IrAgNaCl6 (space group P-31c, trigonal); r2SCAN; magnitude of m_s(Ir) with SOC: 0.10 μB; net spin magnetisation including spin-orbit coupling: 0.25 μB per formula unit
AuCu2Pt9 (space group P4/mmm, tetragonal); r2SCAN; V_zz(Au): 2.48 ×10²¹ V/m²; electric field gradient asymmetry η at the gold nucleus: 0.00; Au quadrupolar coupling constant C_Q (absolute value): 32.8 MHz; highest NQR transition frequency for Au: 16.4 MHz
NiTaTe5 (space group Cmcm, orthorhombic), hole carriers; r²SCAN with spin–orbit coupling (remark: The undoped crystal's own electrons and holes change the coefficient by 10 μV/K or more up to 10²¹ per cm³ at 300 K, up to 10²¹ at 600 K and up to 10²¹ at 900 K, and the second set's often at heavier doping and lower temperature too. Those values, of which some even have their sign reversed, hang on the overlap, and on giving electrons and holes the same relaxation time. r2SCAN can close a real gap. HSE06 gives these bands no gap); thermoelectric power at 300 K and a carrier density of 1e+18 cm⁻³: -2 uV/K; thermoelectric power at 300 K and a carrier density of 1e+19 cm⁻³: -2 uV/K
Sr3IrSb3 (space group C2/m); r²SCAN+rVV10; V_zz(Ir): 12.1 ×10²¹ V/m²; electric field gradient asymmetry η at the iridium nucleus: 0.47; Ir quadrupolar coupling constant C_Q (absolute value): 239 MHz; highest NQR transition frequency for Ir: 124 MHz
beta-Si3N4 (space group P6_3/m, hexagonal), Ta interstitial (Ta_i); r²SCAN with HSE06 band edges; (+4/+3) level relative to the valence band maximum: 0.04 eV
Ti3Co2P6TeO24 (space group R3, rhombohedral); r²SCAN+U shifted to the HSE06 gap; refractive index at 589 nm: 1.39
GaZnMn2 (space group P4/mmm, tetragonal); r2SCAN; hull distance: 36 meV per atom
Pt6MnMg (space group P4/mmm, tetragonal); r²SCAN with spin–orbit coupling; Mn orbital moment for magnetization along the c axis: 0.023 μB; Mn orbital magnetic moment (spin quantization axis along a): 0.026 μB
PtIrNb14 (space group Cmmm, orthorhombic); r2SCAN; V_zz(Ir): 27.4 ×10²¹ V/m²; electric field gradient asymmetry η at the iridium nucleus: 0.23; Ir quadrupolar coupling constant C_Q (absolute value): 540 MHz; highest NQR transition frequency for Ir: 272 MHz; V_zz(Pt): 21.5 ×10²¹ V/m²; electric field gradient asymmetry η at the platinum nucleus: 0.43
Sb–Te–S glass (24 at.% Sb, 17 at.% Te and 59 at.% S); r²SCAN with HSE06's shift; calculated optical band gap E_g from the Tauc plot: 1.422 eV; refractive index at 1550 nm: 2.793
HgAg2I4 (space group P-42m, tetragonal); r²SCAN+rVV10; electric field gradient asymmetry η at the silver nucleus: 0.69; V_zz(Hg): 4.83 ×10²¹ V/m²; electric field gradient asymmetry η at the mercury nucleus: 0.00; Hg quadrupolar coupling constant C_Q (absolute value): 45.2 MHz; highest NQR transition frequency for Hg: 22.6 MHz
Zn4AuSc5 (space group P4/mmm, tetragonal), recoil-free γ-ray resonance absorption by gold-197; r2SCAN; electric quadrupole splitting at the gold nucleus: -1.10 mm/s; V_zz(Au): -10.4 ×10²¹ V/m²; electric field gradient asymmetry η at the gold nucleus: 0.00